DFT results

With HSE06, we obtain for Mg3P2 (space group P-3m1) a calculated smallest direct gap of 2.611 eV. In the lab, Mg3P2 (Ia-3) shows a band gap of 1.6 eV (approximate value).
Calculations on a Ge dopant on a Ga site in ordered In₀.₅Ga₀.₅Se (space group P3̄m1, #164) (under -1.2% of biaxial strain in the (0001) plane, 1 in 8) with LDA (remark: doubtful: the moment doesn't fit the electron count, so bands are partly filled on this k-mesh) yield a net spin magnetic moment per cell of 0.627 μ_B and a largest atomic spin magnetic moment of 0.110 μ_B.
With PBEsol, we obtain for the Co₄Fe(100) surface (space group C2/m, #12) (7.1 Å film) a surface energy of 2.90 J m⁻².
Calculations on a Zr dopant on a Cr site in rock-salt chromium nitride (1 in 16) with SevenNet-0 (machine-learned potential) (remark: not the ground state) yield a ΔE_sub of -2.32 eV.